Calculated properties

The reaction Hf(NEtMe)4 → Hf(NEtMe)3* + NEtMe* (Hf(NEtMe)4 = tetrakis(ethylmethylamido)hafnium) on adsorbate-free amorphous Al₂O₃ (1.11 nm² periodic slab model) was studied in rev-vdW-DF2//r2SCAN+rVV10 (remark: r2SCAN+rVV10 missed its lab check on barriers; an unconfirmed saddle; crowded by its periodic images; one patch of a glass that a learned potential made), where its apparent barrier (transition state vs. separated reactants) equals -3.00 eV.
The reaction Ru(dmbd)(CO)3 → Ru(dmbd)(CO)2* + CO* (Ru(dmbd)(CO)3 = tricarbonyl(2,3-dimethylbutadiene)ruthenium) at a full inhibitor layer of butylphosphonic acid (bound by BuPO3H2 → PC4H10O3* + ½ H2; 5.6 per nm²) on clean TiN(100) (1.78 nm² periodic slab model) was studied in optB88-vdW//r2SCAN+rVV10 (remark: not checked against measurements; a surface atom is drawn up, over an unknown barrier; from a constrained structure, not a true saddle; its electronic state is in doubt), where its apparent barrier (transition state vs. separated reactants) equals 10.40 eV, its surface reaction barrier starting from the adsorbed state equals 11.01 eV and its ΔE_TS, inhibited minus uninhibited surface, each at its best site equals 11.24 eV.
The reaction O-H* + InCp → O-In* + CpH (InCp = (cyclopentadienyl)indium) on a-SiO₂ (4.1 OH/nm²) (1.45 nm² periodic slab model) was studied in ωB97M-V//r2SCAN+rVV10 (remark: r2SCAN+rVV10 missed its lab check on barriers; one patch of a glass that a learned potential made; the slab has a lower form), where its apparent barrier (transition state vs. separated reactants) equals 0.15 eV.
Within optB88-vdW//r2SCAN+rVV10, the reaction [C5H6O2]H* + Ta(NMe2)5 → [C5H6O2]Ta(NMe2)4* + HNMe2 (Ta(NMe2)5 = pentakis(dimethylamido)tantalum) at a full inhibitor layer of acetylacetone (enol) (bound by Hacac → C5H7O2* + ½ H2; 2.5 per nm²) on clean Ru(0001) surface (1.57 nm² periodic slab model) (remark: not checked against measurements; from a constrained structure, not a true saddle) is found to have an apparent barrier (transition state vs. separated reactants) of -0.33 eV and a surface reaction barrier starting from the adsorbed state of 0.97 eV.